DFT results

Task: estimate the LAK on r2SCAN geometries result for a Zn atom (bonded to 4 O; 2.85 Å from the defect) at an O vacancy holding one H (charge -1; as H on metal; the missing O was bonded to 1 In, 1 Ga and 1 Zn; nearest metals Ga at 1.7 Å, Zn at 1.9 Å, Zn at 2.9 Å, In at 3.2 Å and In at 3.6 Å) in InGaZnO₄ (amorphous, low density, 5.24 g/cm³) (remark: such values missed their lab check; a learned potential made the glass; it may ionize in a larger cell; metals trap two of the electrons, and in HSE06 such forms are almost never as stable as charge +1; the sign means little, as η is near 1).
Answer: quadrupole coupling C_Q of ⁶⁷Zn -29.4 MHz